Calculated properties

We ran r2SCAN meta-GGA on SSeTe2Zn4 (space group No. 121) and found that its energy of formation is -0.70 eV per atom.